First-principles data

Pb4CdSeS2Te2 in C2/m / SevenNet-0 (machine-learned potential) / formation energy per atom -0.47 eV/atom
MgRh$_2$PtB (magnesium rhodium platinum boride) in P4/mmm, No. 123, phosphorus-for-boron substitution, 1 in 8 / PBEsol / substitutional energy 0.59 eV
full-Heusler HfNi$_2$Sn in Fm$\bar{3}$m, No. 225 / optB86b-vdW / DOS within ~0.2 eV of E$_F$ 0.525 states/eV per atom / Fermi velocity averaged over the Fermi surface 4.035 10⁵ m/s
MgCdS$_2$ (magnesium cadmium sulfide) in Pmmn, No. 59, (010) face, 15.9 Å film / SCAN+rVV10 / theoretical band gap E$_g$ 1.72 eV